Simulation summary

At the PET-MAD-S 1.6 (machine-learned potential) level, tetragonal TlInCuCl2Br2 (I4mm) (remark: doubtful: it relaxed to a cell whose proportions differ from the given one's by over 8%) shows a ΔE relative to the Cmcm configuration of -2.384 meV per atom.
According to PBEsol+SOC, tetragonal CrIr2Zn (P4/mmm) has a near-Fermi-level density of states (DOS, window half-width ≈ 0.2 eV) of 0.709 states/eV per atom.
According to OFR2, orthorhombic C4H6N2Te2Ge (Pmmn) (under an applied pressure of 1 GPa) has a computed E_gap of 2.40 eV.
According to optPBE-vdW, tetragonal V5Se2 (I4/mmm) has a near-Fermi-level density of states (DOS, window half-width ≈ 0.2 eV) of 1.007 states/eV per atom.
According to HSE06 hybrid DFT, Ba4CaTe5 (R-3m) (+1.5% biaxial strain in the (0001) plane) has a cell volume per atom of 41.9 A^3/atom.
At the MACE-MPA-0 (machine-learned potential) level, rhombohedral Y5Lu3Sb8 (R-3m) shows a stiffness matrix element C44 of 48.85 GPa, a ν (Hill average) of 0.251, a v_L (polycrystal) of 3.944 km s⁻¹, a transverse sound velocity v_t of the polycrystalline aggregate of 2.275 km s⁻¹ and a Debye temperature (elastic) of 243.7 K.
At the DFT (PBEsol) level, orthorhombic NbIrCo2 (Amm2) ([010] axis strained by +2%, remaining dimensions unchanged) shows a near-Fermi-level density of states (DOS, window half-width ≈ 0.2 eV) of 0.846 states/eV per atom, an E_strained − E_unstrained of 7.034 meV per atom and a uniaxial stress (+ tensile, − compressive) of 8.988 GPa.
At the HSE06 hybrid DFT level, InAlPAs (P3m1) (+1.5% uniaxial strain along [1-100]) shows a computed E_gap of 1.54 eV.